We ran WC on PdPt7Si4 (palladium platinum silicide) (I-42m, #121) and found that its theoretical band gap Eg is 0.00 eV. We ran AM05 on BePb2S3 (beryllium lead sulfide) (Immm, #71) and found that its theoretical band gap Eg is 0.00 eV. When rubidium tetrachlorozincate (I4/mmm, #139) is calculated with GW (G0W0@HSE06), the theoretical band gap Eg is 6.41 eV. We ran HSE on LaRuGeN (P4/nmm) and found that its theoretical band gap Eg is 0.00 eV.